Relaxed structures from a DFT study of the etch step (*C)3Si• + SF4(g) → (*C)3SiF + SF3(g) (the dangling bond taking F from SF4) on 4H-SiC(0001), with one H on each top Si atom

They can include metastable forms, forms that only their symmetry keeps from distorting, and reference structures, such as a clean host or a free molecule. Many lattices were held, and may come from another functional. Learned potentials proposed many of the starting structures, and made any amorphous part.

A slab (48 C, 4 F, 23 H, 1 S and 48 Si atoms, net moment 1 μB), relaxed in r2SCAN+rVV10 with the first 36 atoms held:
124
Lattice="10.6518 0 0 -5.3259 9.2248 0 0 0 27.5" pbc="T T F"
H 0 0 6
H 5.326 0 6
H 2.663 1.537 6
H 7.989 1.537 6
H 0 3.075 6
H 5.326 3.075 6
H -2.663 4.612 6
H 2.663 4.612 6
H 0 6.15 6
H 5.326 6.15 6
H -2.663 7.687 6
H 2.663 7.687 6
C 0 0 7.098
C 5.326 0 7.098
C 2.663 1.537 7.098
C 7.989 1.537 7.098
C 0 3.075 7.098
C 5.326 3.075 7.098
C -2.663 4.612 7.098
C 2.663 4.612 7.098
C 0 6.15 7.098
C 5.326 6.15 7.098
C -2.663 7.687 7.098
C 2.663 7.687 7.098
Si 3.551 0 7.729
Si 8.877 0 7.729
Si 0.888 1.537 7.729
Si 6.214 1.537 7.729
Si -1.775 3.075 7.729
Si 3.551 3.075 7.729
Si 0.888 4.612 7.729
Si 6.213 4.612 7.729
Si -1.775 6.15 7.729
Si 3.551 6.15 7.729
Si -4.438 7.687 7.729
Si 0.888 7.687 7.729
C 3.551 0 9.615
C 8.877 0 9.615
C 0.888 1.537 9.615
C 6.214 1.538 9.616
C -1.775 3.075 9.614
C 3.55 3.075 9.615
C 0.887 4.612 9.615
C 6.214 4.612 9.614
C -1.775 6.15 9.614
C 3.55 6.15 9.615
C -4.438 7.687 9.616
C 0.888 7.688 9.615
Si 0 0 10.245
Si 5.326 0 10.245
Si 2.663 1.537 10.243
Si 7.99 1.537 10.243
Si 0 3.074 10.243
Si 5.325 3.076 10.243
Si -2.663 4.612 10.243
Si 2.663 4.612 10.245
Si 5.325 6.149 10.243
Si 0 6.151 10.243
Si -2.662 7.687 10.243
Si 2.663 7.687 10.243
C 0.001 -0.001 12.128
C 5.327 0.001 12.127
C 2.663 1.537 12.126
C 7.991 1.537 12.125
C 0 3.073 12.125
C 5.325 3.076 12.125
C -2.663 4.612 12.126
C 2.662 4.612 12.128
C 5.325 6.148 12.125
C 0 6.152 12.125
C -2.661 7.688 12.125
C 2.663 7.687 12.126
Si 1.776 -0.001 12.761
Si 7.102 0.001 12.762
Si -0.887 1.537 12.761
Si 4.439 1.538 12.762
Si 1.775 3.075 12.762
Si 7.101 3.074 12.758
Si -0.886 4.612 12.757
Si 4.438 4.612 12.761
Si -3.551 6.151 12.757
Si 1.775 6.15 12.762
Si -0.887 7.688 12.76
Si 4.439 7.686 12.762
C -0.878 4.612 14.65
C 1.776 0.001 14.654
C 7.102 -0.001 14.653
C -0.888 1.538 14.654
C 4.438 1.537 14.653
C 1.776 3.074 14.654
C 7.097 3.067 14.651
C 4.44 4.613 14.654
C -3.555 6.157 14.651
C 1.776 6.15 14.653
C -0.888 7.686 14.653
C 4.438 7.687 14.654
Si 0 0 15.27
Si 5.326 0 15.27
Si 2.663 1.538 15.27
Si 7.989 1.536 15.274
Si 0.001 3.074 15.274
Si 5.325 3.074 15.274
Si -2.662 4.612 15.25
Si 2.664 4.612 15.27
Si 0.001 6.151 15.272
Si 5.325 6.15 15.273
Si -2.662 7.688 15.271
Si 2.663 7.687 15.271
H 0 0.001 16.761
H 2.663 1.537 16.761
H 7.989 1.535 16.764
H 0.001 3.077 16.764
H 5.323 3.073 16.764
H 2.666 4.612 16.76
H 0 6.15 16.763
H 5.328 6.151 16.764
H -2.662 7.688 16.763
H 2.663 7.687 16.761
H -0.001 9.224 16.76
F 7.73 4.554 18.622
F -1.36 5.71 19.735
S -2.784 5.225 20.149
F 8.173 3.788 20.676
F -2.456 5.785 21.681

A slab (48 C, 4 F, 23 H, 1 S and 48 Si atoms, net moment 1 μB), relaxed in r2SCAN+rVV10 with the first 36 atoms held:
124
Lattice="10.6518 0 0 -5.3259 9.2248 0 0 0 27.5" pbc="T T F"
H 0 0 6
H 5.326 0 6
H 2.663 1.537 6
H 7.989 1.537 6
H 0 3.075 6
H 5.326 3.075 6
H -2.663 4.612 6
H 2.663 4.612 6
H 0 6.15 6
H 5.326 6.15 6
H -2.663 7.687 6
H 2.663 7.687 6
C 0 0 7.098
C 5.326 0 7.098
C 2.663 1.537 7.098
C 7.989 1.537 7.098
C 0 3.075 7.098
C 5.326 3.075 7.098
C -2.663 4.612 7.098
C 2.663 4.612 7.098
C 0 6.15 7.098
C 5.326 6.15 7.098
C -2.663 7.687 7.098
C 2.663 7.687 7.098
Si 3.551 0 7.729
Si 8.877 0 7.729
Si 0.888 1.537 7.729
Si 6.214 1.537 7.729
Si -1.775 3.075 7.729
Si 3.551 3.075 7.729
Si 0.888 4.612 7.729
Si 6.213 4.612 7.729
Si -1.775 6.15 7.729
Si 3.551 6.15 7.729
Si -4.438 7.687 7.729
Si 0.888 7.687 7.729
C 3.551 0 9.615
C 8.877 0 9.615
C 0.888 1.537 9.615
C 6.214 1.538 9.615
C -1.775 3.075 9.615
C 3.55 3.075 9.615
C 0.887 4.612 9.615
C 6.214 4.612 9.615
C -1.775 6.15 9.615
C 3.55 6.15 9.615
C -4.438 7.687 9.615
C 0.888 7.688 9.615
Si 0 0 10.244
Si 5.326 0 10.244
Si 2.663 1.538 10.243
Si 7.99 1.537 10.243
Si 0 3.074 10.243
Si 5.326 3.075 10.243
Si -2.663 4.612 10.243
Si 2.663 4.612 10.244
Si 5.325 6.149 10.243
Si 0 6.15 10.243
Si -2.662 7.687 10.243
Si 2.663 7.687 10.243
C 0 0 12.126
C 5.326 0.001 12.127
C 2.663 1.538 12.126
C 7.991 1.537 12.125
C 0 3.073 12.125
C 5.325 3.076 12.125
C -2.663 4.612 12.126
C 2.662 4.612 12.127
C 5.324 6.149 12.125
C 0 6.151 12.124
C -2.661 7.688 12.125
C 2.662 7.687 12.125
Si 1.776 0 12.759
Si 7.102 0.001 12.761
Si -0.887 1.537 12.761
Si 4.439 1.538 12.762
Si 1.775 3.075 12.762
Si 7.1 3.074 12.759
Si -0.886 4.612 12.757
Si 4.438 4.612 12.761
Si 1.775 6.15 12.761
Si -3.552 6.15 12.756
Si -0.886 7.688 12.759
Si 4.438 7.687 12.759
C 1.776 0.001 14.65
C 4.437 7.688 14.648
C 7.101 -0.001 14.652
C -0.887 1.538 14.654
C 4.438 1.538 14.653
C 1.776 3.074 14.653
C 7.097 3.068 14.653
C -0.879 4.613 14.65
C 4.438 4.612 14.652
C 1.776 6.15 14.652
C 7.096 6.156 14.653
C -0.887 7.687 14.652
Si 5.326 0.001 15.272
Si 2.663 1.538 15.272
Si 7.989 1.535 15.274
Si 0.002 3.074 15.274
Si 5.324 3.075 15.277
Si -2.661 4.612 15.254
Si 2.663 4.612 15.271
Si 0.002 6.151 15.272
Si 5.32 6.151 15.268
Si -2.662 7.69 15.26
Si 2.663 7.688 15.268
Si -5.326 9.223 15.268
H 2.66 1.534 16.761
H 7.989 1.531 16.763
H -0.001 3.078 16.764
H 5.323 3.076 16.765
H 2.664 4.613 16.761
H 0.002 6.152 16.762
H 5.306 6.159 16.755
H -2.66 7.698 16.753
H 2.666 7.688 16.758
H -5.32 9.213 16.759
H 0 9.223 16.762
F 6.877 5.147 18.83
S -3.607 6.773 19.19
F -2.068 6.526 19.278
F -3.318 8.33 19.713
F 6.604 6.429 20.648

A slab (48 C, 4 F, 23 H, 1 S and 48 Si atoms, net moment 1 μB), relaxed in r2SCAN+rVV10 with the first 36 atoms held:
124
Lattice="10.6518 0 0 -5.3259 9.2248 0 0 0 27.5" pbc="T T F"
H 0 0 6
H 5.326 0 6
H 2.663 1.537 6
H 7.989 1.537 6
H 0 3.075 6
H 5.326 3.075 6
H -2.663 4.612 6
H 2.663 4.612 6
H 0 6.15 6
H 5.326 6.15 6
H -2.663 7.687 6
H 2.663 7.687 6
C 0 0 7.098
C 5.326 0 7.098
C 2.663 1.537 7.098
C 7.989 1.537 7.098
C 0 3.075 7.098
C 5.326 3.075 7.098
C -2.663 4.612 7.098
C 2.663 4.612 7.098
C 0 6.15 7.098
C 5.326 6.15 7.098
C -2.663 7.687 7.098
C 2.663 7.687 7.098
Si 3.551 0 7.729
Si 8.877 0 7.729
Si 0.888 1.537 7.729
Si 6.214 1.537 7.729
Si -1.775 3.075 7.729
Si 3.551 3.075 7.729
Si 0.888 4.612 7.729
Si 6.213 4.612 7.729
Si -1.775 6.15 7.729
Si 3.551 6.15 7.729
Si -4.438 7.687 7.729
Si 0.888 7.687 7.729
C 3.551 0 9.615
C 8.877 0 9.615
C 0.888 1.538 9.615
C 6.213 1.537 9.615
C -1.775 3.075 9.615
C 3.551 3.075 9.615
C 0.888 4.613 9.615
C 6.213 4.613 9.615
C -1.775 6.15 9.615
C 3.55 6.15 9.615
C -4.438 7.688 9.615
C 0.888 7.688 9.615
Si 0 0.001 10.244
Si 5.326 0 10.244
Si 2.663 1.538 10.243
Si 7.989 1.537 10.243
Si 0 3.075 10.243
Si 5.326 3.075 10.243
Si -2.663 4.613 10.243
Si 2.663 4.613 10.243
Si 0 6.15 10.243
Si 5.326 6.15 10.243
Si -2.663 7.688 10.243
Si 2.663 7.688 10.243
C 0 0.001 12.125
C 5.326 0 12.125
C 2.663 1.538 12.125
C 7.989 1.537 12.125
C 0.001 3.075 12.125
C 5.325 3.075 12.125
C -2.663 4.613 12.126
C 2.664 4.613 12.124
C 0.001 6.15 12.125
C 5.325 6.151 12.125
C -2.663 7.688 12.125
C 2.663 7.688 12.125
Si 1.775 0.001 12.76
Si 7.101 0 12.761
Si -0.888 1.538 12.761
Si 4.438 1.538 12.761
Si 1.776 3.076 12.76
Si 7.099 3.073 12.756
Si -0.885 4.613 12.757
Si 4.438 4.613 12.761
Si -3.552 6.152 12.756
Si 1.776 6.15 12.76
Si -0.887 7.688 12.761
Si 4.438 7.689 12.759
C 1.775 6.15 14.649
C 4.438 7.688 14.649
C 1.775 0 14.65
C 7.101 0.001 14.651
C -0.888 1.538 14.652
C 4.439 1.539 14.651
C 1.774 3.076 14.65
C 7.102 3.077 14.65
C -0.89 4.613 14.651
C 4.438 4.613 14.65
C -3.549 6.147 14.652
C -0.887 7.688 14.652
Si -2.663 4.611 15.215
Si 0 -0.001 15.27
Si 5.326 0.001 15.272
Si 2.663 1.539 15.268
Si 7.99 1.536 15.273
Si 0.001 3.074 15.273
Si 5.323 3.077 15.274
Si 2.663 4.614 15.272
Si 0.002 6.152 15.275
Si 5.322 6.15 15.271
Si -2.661 7.689 15.269
Si 2.663 7.687 15.269
H 5.324 0.001 16.761
H 2.661 1.541 16.757
H 7.986 1.534 16.761
H 0.006 3.075 16.761
H 5.322 3.075 16.762
H 2.663 4.615 16.762
F 7.988 4.603 16.827
H 0.012 6.151 16.761
H 5.319 6.159 16.758
H -2.668 7.694 16.759
H 2.663 7.685 16.758
H 5.326 9.222 16.76
F -1.397 6.177 19.075
F 6.055 5.295 19.262
S -3.011 5.834 19.383
F 8.066 4.342 19.648

A slab (48 C, 4 F, 23 H, 1 S and 48 Si atoms, net moment 1 μB), relaxed in r2SCAN+rVV10 with the first 36 atoms held:
124
Lattice="10.6518 0 0 -5.3259 9.2248 0 0 0 27.5" pbc="T T F"
H 0 0 6
H 5.326 0 6
H 2.663 1.537 6
H 7.989 1.537 6
H 0 3.075 6
H 5.326 3.075 6
H -2.663 4.612 6
H 2.663 4.612 6
H 0 6.15 6
H 5.326 6.15 6
H -2.663 7.687 6
H 2.663 7.687 6
C 0 0 7.098
C 5.326 0 7.098
C 2.663 1.537 7.098
C 7.989 1.537 7.098
C 0 3.075 7.098
C 5.326 3.075 7.098
C -2.663 4.612 7.098
C 2.663 4.612 7.098
C 0 6.15 7.098
C 5.326 6.15 7.098
C -2.663 7.687 7.098
C 2.663 7.687 7.098
Si 3.551 0 7.729
Si 8.877 0 7.729
Si 0.888 1.537 7.729
Si 6.214 1.537 7.729
Si -1.775 3.075 7.729
Si 3.551 3.075 7.729
Si 0.888 4.612 7.729
Si 6.213 4.612 7.729
Si -1.775 6.15 7.729
Si 3.551 6.15 7.729
Si -4.438 7.687 7.729
Si 0.888 7.687 7.729
C 3.551 0 9.615
C 8.876 0.001 9.614
C 0.888 1.538 9.614
C 6.213 1.538 9.615
C -1.776 3.076 9.615
C 3.551 3.075 9.615
C 0.887 4.613 9.615
C 6.214 4.613 9.615
C -1.776 6.15 9.616
C 3.551 6.15 9.614
C -4.438 7.687 9.615
C 0.887 7.687 9.615
Si 0 0.001 10.243
Si 5.326 0 10.245
Si 2.663 1.538 10.243
Si 7.989 1.538 10.244
Si -0.001 3.076 10.243
Si 5.326 3.076 10.244
Si -2.663 4.613 10.246
Si 2.663 4.613 10.243
Si 5.326 6.15 10.244
Si -0.001 6.15 10.244
Si -2.663 7.687 10.244
Si 2.663 7.688 10.243
C 0.001 0.001 12.123
C 5.326 0.001 12.127
C 2.664 1.538 12.123
C 7.989 1.539 12.126
C -0.001 3.075 12.126
C 5.327 3.076 12.126
C -2.663 4.613 12.133
C 2.662 4.614 12.123
C 5.326 6.15 12.126
C -0.002 6.151 12.128
C -2.662 7.687 12.128
C 2.662 7.688 12.123
Si 1.775 0.001 12.761
Si 7.101 0.001 12.761
Si -0.887 1.537 12.76
Si 4.438 1.539 12.761
Si 1.776 3.076 12.758
Si 7.101 3.075 12.762
Si -0.886 4.613 12.763
Si 4.437 4.613 12.76
Si -3.552 6.152 12.763
Si 1.775 6.151 12.761
Si -0.888 7.689 12.763
Si 4.437 7.689 12.758
C -0.888 1.536 14.647
C 1.779 3.075 14.642
C 4.436 4.612 14.647
C 4.435 7.691 14.643
C 1.775 0.003 14.651
C 7.102 0.001 14.652
C 4.438 1.539 14.652
C 7.098 3.071 14.665
C -0.88 4.611 14.668
C 1.776 6.152 14.651
C 7.095 6.157 14.668
C -0.888 7.689 14.654
Si -2.663 4.614 15.245
Si 5.327 0.003 15.271
Si 2.663 1.541 15.269
Si 7.994 1.532 15.277
Si 0.011 3.063 15.275
Si 5.318 3.077 15.277
Si 2.662 4.611 15.269
Si 0.006 6.156 15.277
Si 5.309 6.154 15.275
Si -2.661 7.697 15.277
Si 2.665 7.689 15.269
Si 5.324 9.224 15.269
H 5.328 0.004 16.761
H 2.66 1.546 16.758
H 8.001 1.526 16.765
H 0.041 3.033 16.754
H 5.309 3.08 16.765
H 2.659 4.607 16.758
H 0.015 6.168 16.766
H 5.268 6.163 16.754
H -2.657 7.711 16.766
H 2.671 7.689 16.758
H 5.322 9.219 16.758
S -2.446 5.002 18.491
F 7.418 3.645 18.557
F -1.033 4.106 18.569
F 6.728 5.785 18.578
F -2.31 5.227 20.049

A slab (48 C, 4 F, 23 H, 1 S and 48 Si atoms, net moment 1 μB), relaxed in r2SCAN+rVV10 with the first 36 atoms held:
124
Lattice="10.6518 0 0 -5.3259 9.2248 0 0 0 27.5" pbc="T T F"
H 0 0 6
H 5.326 0 6
H 2.663 1.537 6
H 7.989 1.537 6
H 0 3.075 6
H 5.326 3.075 6
H -2.663 4.612 6
H 2.663 4.612 6
H 0 6.15 6
H 5.326 6.15 6
H -2.663 7.687 6
H 2.663 7.687 6
C 0 0 7.098
C 5.326 0 7.098
C 2.663 1.537 7.098
C 7.989 1.537 7.098
C 0 3.075 7.098
C 5.326 3.075 7.098
C -2.663 4.612 7.098
C 2.663 4.612 7.098
C 0 6.15 7.098
C 5.326 6.15 7.098
C -2.663 7.687 7.098
C 2.663 7.687 7.098
Si 3.551 0 7.729
Si 8.877 0 7.729
Si 0.888 1.537 7.729
Si 6.214 1.537 7.729
Si -1.775 3.075 7.729
Si 3.551 3.075 7.729
Si 0.888 4.612 7.729
Si 6.213 4.612 7.729
Si -1.775 6.15 7.729
Si 3.551 6.15 7.729
Si -4.438 7.687 7.729
Si 0.888 7.687 7.729
C 3.551 0 9.615
C 8.877 0 9.615
C 0.888 1.537 9.615
C 6.214 1.538 9.616
C -1.775 3.075 9.615
C 3.55 3.075 9.615
C 0.887 4.612 9.615
C 6.214 4.612 9.615
C -1.775 6.15 9.615
C 3.55 6.15 9.615
C -4.438 7.687 9.615
C 0.888 7.688 9.615
Si 0 0 10.244
Si 5.326 0 10.245
Si 2.663 1.538 10.243
Si 7.989 1.537 10.243
Si 0 3.074 10.243
Si 5.326 3.075 10.243
Si -2.663 4.612 10.243
Si 2.663 4.612 10.245
Si 5.326 6.149 10.243
Si 0 6.15 10.243
Si -2.662 7.687 10.243
Si 2.663 7.687 10.244
C 0 -0.001 12.127
C 5.326 0.001 12.127
C 2.663 1.538 12.125
C 7.99 1.537 12.125
C -0.001 3.073 12.125
C 5.325 3.076 12.125
C -2.663 4.612 12.126
C 2.662 4.613 12.127
C 5.325 6.149 12.125
C -0.001 6.151 12.125
C -2.661 7.687 12.125
C 2.663 7.687 12.127
Si 1.776 0 12.76
Si 7.102 0.001 12.762
Si -0.888 1.537 12.761
Si 4.438 1.538 12.761
Si 1.775 3.075 12.761
Si 7.1 3.074 12.759
Si -0.887 4.612 12.757
Si 4.438 4.612 12.762
Si 1.775 6.15 12.762
Si -3.551 6.15 12.757
Si -0.887 7.688 12.761
Si 4.439 7.686 12.762
C 1.775 0.001 14.651
C 7.102 0 14.654
C -0.888 1.538 14.653
C 4.437 1.536 14.652
C 1.777 3.075 14.652
C 7.097 3.069 14.653
C -0.879 4.612 14.651
C 4.439 4.612 14.653
C -3.554 6.157 14.652
C 1.776 6.151 14.654
C -0.888 7.687 14.653
C 4.438 7.687 14.654
Si 0 0 15.269
Si 5.325 0 15.271
Si 2.663 1.538 15.269
Si 7.99 1.537 15.274
Si 0.002 3.074 15.272
Si 5.323 3.073 15.276
Si -2.662 4.613 15.255
Si 2.664 4.612 15.27
Si 5.325 6.15 15.274
Si 0.001 6.151 15.273
Si -2.663 7.69 15.271
Si 2.663 7.688 15.271
H 0.001 0.002 16.76
H 2.662 1.537 16.759
H 7.991 1.536 16.764
H 0.007 3.072 16.761
H 5.318 3.069 16.763
H 2.665 4.611 16.76
H -0.001 6.149 16.763
H 5.326 6.15 16.764
H -2.664 7.696 16.76
H 2.663 7.687 16.762
H -0.003 9.222 16.761
F 6.785 4.038 18.844
F -2.814 6.003 19.038
F -1.642 3.89 19.054
S 7.939 4.684 19.866
F -1.457 5.387 20.706
